DFT results

Ge vacancy with added 2 H near the interface of pseudomorphic Si0.5Ge0.5 on Si(001), 3.5 Å into the Si0.5Ge0.5 from interface 1 by HSE (remark: one site in one model; this method missed its lab check) -> thermodynamic charge transition level ε(0/-1) referenced to the Si₀.₅Ge₀.₅ valence band maximum 0.44 eV
Ge dangling bond (backed by two Si and one Ge) with added OH near the interface of SiO2 on relaxed Si0.5Ge0.5(001), 0.9 Å into the Si0.5Ge0.5 from interface 1 by HSE (remark: one site in one model; one charge is only metastable; a lower structure may be missing; the passivant also bonds to other atoms; its rebonding leaves an atom further out short of a bond; this method missed its lab check) -> thermodynamic charge transition level ε(+2/+1) referenced to the Si₀.₅Ge₀.₅ valence band maximum -0.27 eV, thermodynamic charge transition level ε(+2/0) referenced to the Si₀.₅Ge₀.₅ valence band maximum -0.41 eV, thermodynamic charge transition level ε(+1/0) referenced to the Si₀.₅Ge₀.₅ valence band maximum -0.55 eV
Si vacancy near the interface of HfO₂/SiO₂ on Si₀.₅Ge₀.₅(001) pseudomorphically strained to Si, 7.4 Å into the Si0.5Ge0.5 from interface 1, the upper (001) face of Si0.5Ge0.5 against SiO2, at a site bonded to 4 Si by TASK (remark: one site in one model; a metastable level in HSE06; a nearby site is lower; a lower state of another sort isn't counted; not converged with the cell's size; the same calculation in HSE06 missed its lab check) -> thermodynamic charge transition level ε(0/-1) referenced to the Si₀.₅Ge₀.₅ valence band maximum 0.08 eV